{"compound": "BaCaZn2Ag2", "space_group": "#164", "method": "HSE06 hybrid DFT", "compression modulus [GPa]": 34}
{"compound": "SrAcAlO4", "space_group": "I4mm", "method": "SevenNet-0+D3(BJ) (machine-learned potential)", "compression modulus [GPa]": 147}
{"compound": "BaAu2O2", "space_group": "#141", "method": "DFT (PBEsol)", "compression modulus [GPa]": 70}
{"compound": "AgGeP", "space_group": "R3m", "method": "PET-OMat-S+D3(BJ) (machine-learned potential)", "compression modulus [GPa]": 62}
{"compound": "MgHf3C4", "space_group": "Pm-3m", "method": "MACE-MPA-0 (machine-learned potential)", "compression modulus [GPa]": 212}
{"compound": "CsPbTlCl6", "space_group": "#149", "method": "MACE-MPA-0 (machine-learned potential)", "compression modulus [GPa]": 10}
{"compound": "ZrPdGeSi", "space_group": "#31", "method": "DFT (PBEsol)", "compression modulus [GPa]": 131}
{"compound": "W2RuNi", "space_group": "#123", "method": "DFT (PBEsol)", "compression modulus [GPa]": 309}